bare Cu(111) substrate, ordered monolayer of the alkyne C14H26 (R-C≡CH → RCC* + ½ H2, R = dodecyl), 3.64 × 10¹⁴ molecules/cm², 1 per cell; optB88-vdW on rev-vdW-DF2 geometries (remark: not checked against measurements); grafting energy per molecule from the vapour onto the ungrafted surface (favourable when negative): -2.00 eV
bare monoclinic HfO2(-111), ordered monolayer of the alcohol C4H10O (R-OH → RO* + H*, R = butyl, H* on a surface anion), 2.29 molecules per nm², 1 per cell; r²SCAN+rVV10 on rev-vdW-DF2 geometries (remark: not checked against measurements); grafting energy per molecule from the vapour onto the ungrafted surface (favourable when negative): -2.07 eV